DFT results

## CF4(a) → CF3(a) + F(a) on the Ir(111) facet
optB88-vdW//rev-vdW-DF2 results
remark: the same calculation in rev-vdW-DF2 missed its lab check
E_TS − E_IS, with the adsorbed reactant as initial state: 1.98 eV
saddle-point energy with respect to the gaseous reactant: 1.75 eV

## β-Ga2O3 in #12, migration of the F_O–V_O pair, path: the lowest for long-range travel along one line, charge +3
r²SCAN results
remark: the pair may not be bound; not checked against measurements
migration energy ΔE_m: 1.27 eV

## the gas-phase ion-pair formation e⁻ + GaCpMe → GaCp⁺ + CH3⁻ + e⁻
B2GP-PLYP-D3(BJ)//ωB97X-D3(BJ) results
remark: not checked against measurements
reaction threshold energy from thermochemistry at 0 K: 8.44 eV

## Al(N(CH3)2)2(Me-amd)* → Al(N(CH3)2)2* + Me-amd* on the Al/Ir-terminated IrAl(110) surface, Me-amd: N,N'-dimethylacetamidinate
harmonic transition-state theory on RPBE//rev-vdW-DF2 results
log10 of the forward rate constant in s⁻¹ at 200 °C: 6.8
log10 of the forward rate constant in s⁻¹ at 300 °C: 8.0
log10 of the forward rate constant in s⁻¹ at 400 °C: 8.8
log10 of the reverse rate constant in s⁻¹ at 300 °C, per site at unit coverages: 2.5
log10 of the reaction probability per incident gas molecule at 300 °C: -12.7

## gas-phase ion-pair formation e⁻ + Ti(OEt)3 → Ti(OEt)2⁺ + OEt⁻ + e⁻
r²SCAN-D4//ωB97X-D3(BJ) results
remark: not checked against measurements
reaction threshold energy from thermochemistry at 0 K: 9.21 eV

## CH3CH2CH3(a) → CH3CH2CH2(a) + H(a) on the W(110) facet
r²SCAN+rVV10//rev-vdW-DF2 results
remark: not checked against measurements
reaction energy with each species adsorbed separately: -1.11 eV

## pristine (-111) facet of m-ZrO2, O atom (bonded to H and C, and to Zr of the surface; donating an H bond to O) of intact adsorbed EtOH, coverage 0.75 per nm²
HSE06 ΔSCF on r²SCAN+rVV10 geometries results
remark: its lab check passed, but had no case like this
O 1s binding energy (referenced to the vacuum level of the adsorbate-free surface, calibrated to one measured line): 537.70 eV
O 1s CLS relative to the substrate component: 2.52 eV

## a-SiO2 with an OH site density of 4.1 sites/nm², reaction Mo(CO)6 → Mo(CO)5* + CO at a full inhibitor layer of 2,2,6,6-tetramethyl-3,5-heptanedione (enol) (bound by Hthd + OH* → C11H19O2* + H2O; 1.4 per nm²), less one molecule per cell,, 1.45 nm² cell, gas at 10 Pa
transition-state theory on rev-vdW-DF2//r²SCAN+rVV10 results
remark: not checked against measurements; from a constrained structure, not a true saddle; one patch of a glass that a learned potential made; the slab has a lower form; with estimated vibrations
k_B T² d ln k/dT for the reaction from the adsorbed state at 250 °C: 1.40 eV
common logarithm of the forward reaction rate coefficient (per second, from the adsorbed state) at 250 °C: -1.4
log10 of the reverse rate constant in s⁻¹ at 250 °C: 5.9
log10 of the probability of reaction per gas-surface collision at 250 °C: -12.2

## aqueous-phase reaction of HF2⁻ with Si(SiH3)2(OH)-SiH3 (Si cluster model) that breaks the Si-Si bond, no further explicit waters, etchant at 1 mol/L, associative path
DLPNO-CCSD(T)/CBS//B3LYP-D4 plus ωB97M-V/SMD solvation results
remark: this method missed its lab check; the change with temperature is unreliable; with so few waters the separated reactants lie too high, so the etchant seems too reactive
log10 of the Eyring rate constant per bond (s⁻¹) at 80 °C and 1 M etchant: 2.4

## fluorine incorporated at one Si lattice site 4.6 Å beneath the NiSi2(111) surface (Si-terminated), F relaxes off the site
rev-vdW-DF2 results
height of F relative to the top atomic plane of the clean surface: -3.87 angstrom
F displacement from the ideal lattice site: 1.13 angstrom
minimum F–Si interatomic distance: 1.71 angstrom
minimum F–Ni interatomic distance: 2.11 angstrom
q_Bader(F): -0.88 e
largest atomic displacement in the host lattice: 0.37 angstrom

## CH3C(C)CH on Mo(110)
rev-vdW-DF2 results
d_min(C–Mo), adsorbate C to surface Mo: 2.04 angstrom
longest intra-adsorbate C-C bond length: 1.51 angstrom
longest C-H bond length in the adsorbate: 1.11 angstrom

## gas-phase reaction ZnBr2 → ZnBr + Br
a collision-limit estimate on ωB97M-V//PBE0-D3(BJ) with Lindemann falloff results
remark: not checked against measurements
upper bound on the rate constant as log10(k/s⁻¹), 300 °C, 100 Pa N2: -21.9